| Formula | Space group | Functional | Result |
|---|---|---|---|
| orthorhombic CaCO3 | C222_1 | HSE06 | calculated E_gap 7.80 eV |
| orthorhombic LuFe6Co4Si2 | Immm | r2SCAN | site magnetic moment (max.) 2.88 μB; volume magnetization μ_0M 1.60 T; modulus of the electron spin polarization P(E_F) 46 %; lowest energy among non-FM spin configurations, referenced to FM 147 meV per magnetic atom |
| monoclinic NaAgFe2S4 | Pc | HSE06 | calculated E_g^dir 2.20 eV; density 3.42 g/cm3; decomposition energy (negative if stable) 6 meV atom⁻¹ |
| trigonal Sc(IO3)(SeO4) | P3 | HSE06 | calculated E_g^dir 5.91 eV |